Simulation summary

With VASP (PBE), we obtain for Ga impurity in strained Si(001) under H (ε = +3%, Δμ_H = −0.365 eV) an excess surface free energy per unit area of 0.621 J/m2, a potential for clearing of -0.960 eV, an average surface stress τ_avg of 0.278 N/m, a distance to the nearest phase boundary of 0.20 eV and a seg. energy of -0.420 eV.

With r2SCAN meta-GGA, we obtain for Si impurity in strained Ge(001) under I (ε = +2%, Δμ_I = −0.05 eV) an excess surface free energy per unit area of 0.343 J/m2, a potential for clearing of -0.823 eV, an average surface stress τ_avg of -0.473 N/m, a distance to the nearest phase boundary of 0.68 eV and a seg. energy of -0.123 eV.